{"compound": "BN", "space_group": "F-43m", "system": "C on B's site next to Si on B's site, charge +1, spin 1/2, about Cs symmetry, nucleus: Si with 4 N at 1.63 to 1.69 Å, part of the defect, 2.84 Å from the atom with the most spin", "method": "HSE06", "remark": "this charge is never the stable one; the isotropic part lacks core polarization", "principal ²⁹Si hyperfine value (smallest in size) [MHz]": 5.96, "principal ²⁹Si hyperfine value (middle in size) [MHz]": 6.28, "principal ²⁹Si hyperfine value (largest in size) [MHz]": 7.81}
{"compound": "4H-SiC", "space_group": "P6_3mc, hexagonal", "system": "Ru interstitial defect (Ru_{i}), 4H polytype, charge +1, spin 1/2, about Cs symmetry, nucleus: Si with 4 C at 1.78 to 2.02 Å and 1 Ru at 2.14 Å, 2.14 Å from the atom with the most spin", "method": "HSE06", "remark": "the isotropic part lacks core polarization", "principal ²⁹Si hyperfine value (smallest in size) [MHz]": 1.89, "principal ²⁹Si hyperfine value (middle in size) [MHz]": 3.16, "principal ²⁹Si hyperfine value (largest in size) [MHz]": -17.0}
{"compound": "c-Si", "system": "Bi-Si pair (Bi_{Si}–Si_{i}), charge 0, spin 1/2, about Cs symmetry, nucleus: Si with 4 Si at 2.35 to 2.43 Å, 3.24 Å from the atom with the most spin, mean of 2 alike", "method": "HSE06", "remark": "the isotropic part lacks core polarization", "principal ²⁹Si hyperfine value (smallest in size) [MHz]": -76.1, "principal ²⁹Si hyperfine value (middle in size) [MHz]": -77.0, "principal ²⁹Si hyperfine value (largest in size) [MHz]": -81.4}
{"compound": "zinc-blende SiGe", "space_group": "F-43m, cubic", "system": "Ta incorporated on the Si sublattice (TaSi), an ordered alloy, charge 0, spin 1/2, about D2d symmetry, nucleus: Si with 4 Ge at 2.40 Å, 3.95 Å from the atom with the most spin, mean of 4 alike", "method": "HSE06", "remark": "the isotropic part lacks core polarization", "principal ²⁹Si hyperfine value (smallest in size) [MHz]": -0.78, "principal ²⁹Si hyperfine value (middle in size) [MHz]": -1.52, "principal ²⁹Si hyperfine value (largest in size) [MHz]": -1.54}
{"compound": "alpha-quartz SiO2", "space_group": "P3_221, trigonal", "system": "B-Hf pair (BSi–HfSi), charge 0, spin 1/2, about C1 symmetry, nucleus: Si with 4 O at 1.60 to 1.65 Å, 3.02 Å from the atom with the most spin", "method": "HSE06", "remark": "the isotropic part lacks core polarization", "principal ²⁹Si hyperfine value (smallest in size) [MHz]": 12.8, "principal ²⁹Si hyperfine value (middle in size) [MHz]": 14.1, "principal ²⁹Si hyperfine value (largest in size) [MHz]": 15.2}
{"compound": "bixbyite In2O3", "space_group": "Ia-3", "system": "Si on In's site next to Zn on In's site, charge +1, spin 1/2, on the In site with 6 O at a mean 2.19 Å and the In site with 6 O at a mean 2.19 Å, about C1 symmetry, nucleus: Si with 4 O at 1.65 to 1.68 Å, part of the defect, 2.63 Å from the atom with the most spin", "method": "HSE06", "remark": "a lower, rearranged state exists; the isotropic part lacks core polarization", "principal ²⁹Si hyperfine value (smallest in size) [MHz]": 15.5, "principal ²⁹Si hyperfine value (middle in size) [MHz]": 16.9, "principal ²⁹Si hyperfine value (largest in size) [MHz]": 17.3}
{"compound": "beta-Si3N4", "system": "Hf-P pair (HfSi–PSi), charge 0, spin 1/2, about C1 symmetry, nucleus: Si with 4 N at 1.66 to 1.74 Å, 3.05 Å from the atom with the most spin", "method": "HSE06", "remark": "this charge is never the stable one; the isotropic part lacks core polarization", "principal ²⁹Si hyperfine value (smallest in size) [MHz]": -38.7, "principal ²⁹Si hyperfine value (middle in size) [MHz]": -38.8, "principal ²⁹Si hyperfine value (largest in size) [MHz]": -45.5}
{"compound": "Si2N2O", "space_group": "Cmc2_1, orthorhombic", "system": "B-F pair (BSi–FO), charge -1, spin 1/2, about C1 symmetry, nucleus: Si with 1 F at 1.69 Å and 3 N at 1.79 to 1.91 Å, with the most spin", "method": "HSE06", "remark": "this charge is never the stable one; the isotropic part lacks core polarization", "principal ²⁹Si hyperfine value (smallest in size) [MHz]": -968, "principal ²⁹Si hyperfine value (middle in size) [MHz]": -977, "principal ²⁹Si hyperfine value (largest in size) [MHz]": -1106}
{"compound": "ZrSiO4", "space_group": "I4_1/amd, tetragonal", "system": "P-P pair (PSi–PSi), charge +1, spin 1/2, about Cs symmetry, nucleus: Si with 4 O at 1.61 to 1.63 Å, 3.65 Å from the atom with the most spin, mean of 2 alike", "method": "HSE06", "remark": "this charge is never the stable one; the isotropic part lacks core polarization", "principal ²⁹Si hyperfine value (smallest in size) [MHz]": 0.04, "principal ²⁹Si hyperfine value (middle in size) [MHz]": 0.84, "principal ²⁹Si hyperfine value (largest in size) [MHz]": -1.19}